{"formula": "tetragonal VRuNi2", "sg": "P4/mmm, no. 123", "xc": "HISS", "Debye temperature derived from elastic moduli [K]": 525.2}
{"formula": "Au6TaNbS8", "sg": "P-4m2", "xc": "PBEsol", "Debye temperature derived from elastic moduli [K]": 196.9}
{"formula": "triclinic Na3InI3Cl3", "sg": "P1, no. 1", "xc": "PBEsol", "Debye temperature derived from elastic moduli [K]": 146.4}
{"formula": "orthorhombic ZnPbGeO4", "sg": "Pmc21, no. 26", "xc": "PBEsol", "Debye temperature derived from elastic moduli [K]": 301.5}